{"compound": "ZnHg3STe3", "space_group": "R3m", "method": "MVS", "calculated electronic band gap [eV]": 0.52}
{"compound": "orthorhombic vanadium lead carbide (V₃PbC)", "space_group": "Cmcm, no. 63", "system": "pressurized to 16 GPa", "method": "DFT-LDA", "DOS within ~0.2 eV of E_F [states/eV per atom]": 0.686}
{"compound": "orthorhombic MnFePtNi₅ intermetallic", "space_group": "Amm2, no. 38", "system": "uniaxial strain ε = +1% along [100]", "method": "PET-OMat-S (machine-learned potential)", "strain energy E_s [meV per atom]": 0.557, "σ (uniaxial, tension positive) [GPa]": 1.521}
{"compound": "tetragonal Se1 Sn3 Te2", "space_group": "I4/mmm, no. 139", "system": "uniaxial strain ε = +0.5% along [001]", "method": "r2SCAN meta-GGA", "⟨ε_⊥⟩ [%]": -0.030}
{"compound": "monoclinic Cu2 Mg4 O1 S5", "space_group": "C2/m, no. 12", "method": "SevenNet-0 (machine-learned potential)", "min. optical phonon freq. at Γ (imag. as negative) [1/cm]": -62.44}
{"compound": "VTaS4", "space_group": "Pnc2", "method": "DFT (PBEsol)", "DOS within ~0.4 eV of E_F [states/eV per atom]": 0.615, "relative energy E_rel (reference: P2/c ordering) [meV per atom]": 1.648}
{"compound": "InAl2AsSb2", "space_group": "Cm", "method": "DFT-LDA", "formation enthalpy [eV atom⁻¹]": -0.21}
{"compound": "rhombohedral Ti₃Nb₃Pd₂ intermetallic", "space_group": "R32, no. 155", "method": "r2SCAN meta-GGA", "formation enthalpy [eV atom⁻¹]": -0.30}
{"compound": "Al2S3", "space_group": "C2/c", "method": "DFT (PBEsol)", "hole conductivity effective mass (directional harmonic mean) [m0]": 0.660}
{"compound": "Ca2Zr3O8", "space_group": "C2/m", "method": "SevenNet-l3i5 (machine-learned potential)", "formation enthalpy [eV atom⁻¹]": -3.24}
{"compound": "trigonal S7 Se1 Sn2 V2", "space_group": "P3m1, no. 156", "method": "rVV10", "volume per atom [Å³ per atom]": 21.4}
{"compound": "orthorhombic Cl1 H3 Sn1", "space_group": "Cmc2₁, no. 36", "method": "r²SCAN+D3(BJ)", "average electron effective mass [m0]": 0.49}